Computed values

RPBE run on VTe2 (C2/m), (001) surface finished: ΔE_H (RPBE) = 0.56 eV, ΔE_Cl (RPBE) = 0.36 eV, DFT-RPBE ΔΔE_ads(H − Cl) = 0.19 eV
r²SCAN run on (201) Sc3TaN4 surface (Cmmm, orthorhombic) finished: r2SCAN molecular adsorption energy of H2 = -0.10 eV
r²SCAN run on Sc2Mg2C (P-3m1, trigonal) finished: ρ = 2.48 g/cm3, ΔE vs. competing phases = 3 meV/atom, cohesive energy per atom = 4.18 eV/atom, D(E_F) = 0.44 per eV per atom
r2SCAN+rVV10 run on AgSn2Se3 (C2/m), (22-1) surface finished: E_surf = 0.45 J/m²